GaN (gallium(III) nitride), chromium substituting for gallium (Cr_Ga), charge 0, spin 3/2, about C1 symmetry, nucleus: Ga with 4 N at 1.94 to 1.96 Å, 3.16 Å from the atom with the most spin | DFT-HSE06 (remark: the isotropic part lacks core polarization) | smallest-magnitude principal value of the ⁶⁹Ga hyperfine tensor: 16.4 MHz | ⁶⁹Ga A-tensor eigenvalue of intermediate magnitude: 16.6 MHz | gallium-69 hyperfine parameter along the principal axis of strongest coupling: 19.7 MHz